First-principles data

With DFT-r2SCAN, we obtain for a substitutional sulfur impurity at the bromine site in Ag3Br2Cl2 (#2) (on 1 of 10 sublattice sites) an a-axis lattice constant of 3.995 Å, a cell parameter along the b axis of 6.570 Å, a lattice parameter c of 6.736 Å, an average of the 4 shortest interatomic distances from the doping site of 2.498 Å and an atomic volume change ΔΩ/Ω0 of -1.040 %. Calculations on TiMn2Al (Fm-3m) with PBEsol+SOC (remark: doubtful) yield a density of states within about 0.2 eV of the Fermi energy of 0.588 states/eV per atom, a largest atomic spin magnetic moment of 1.829 μB and a largest orbital moment magnitude on any atom of 0.028 μB. Calculations on the (0001) VRh3 surface (#194) (12.8 Å thick layer) with DFT-HSE06 yield a density of states within about 0.2 eV of the Fermi energy of 0.748 states/eV per atom. With B1WC, we obtain for HfS2Cl2 (#12) a calculated energy band gap of 2.58 eV. Calculations on a substitutional germanium impurity at the gallium site (5-fold site) in LaIrPtGa2 (#67) (on 1 of 12 sublattice sites) with optB88-vdW (remark: doubtful: it includes the strain energy of another functional's geometry) yield a ΔE_sub of 0.04 eV. Calculations on Hf2IrSi2 (P4/mbm) with MACE-MPA-0 (machine-learned potential) yield a volume of 16.1 Å³ per atom. Calculations on Ta4WCr (#123) with r2SCAN-L yield a density of states within about 0.4 eV of the Fermi energy of 1.058 states/eV per atom. Calculations on PtIn4Ga (#123) with MACE-MPA-0 (machine-learned potential) yield a C44 of 18.50 GPa, a polycrystalline Poisson's ratio ν (Hill average) of 0.337, a longitudinal sound velocity vl (polycrystalline) of 3.046 km s⁻¹, a transverse wave speed cT in a polycrystalline solid of 1.511 km s⁻¹ and a Debye temperature from elastic constants of 175.0 K. Calculations on In5Sn2Bi4 (#10) with DFT-PBEsol yield a calculated energy band gap of 0.00 eV. With DFT-PBEsol, we obtain for the (11-20) Ir2CoZn surface (#160) (4.0 Å thick layer) a density of states within about 0.2 eV of the Fermi energy of 1.315 states/eV per atom, a spin polarization ratio near the Fermi energy of -26.59 % and a largest atomic spin magnetic moment of 1.840 μB. With N12, we obtain for YNi2CuGa4 (#166) (remark: doubtful: it includes the strain energy of another functional's geometry) a heat of formation of -0.51 eV atom⁻¹. With PBEsol+SOC, we obtain for Ni2AgAl3 (#123) a density of states within about 0.4 eV of the Fermi energy of 0.326 states/eV per atom.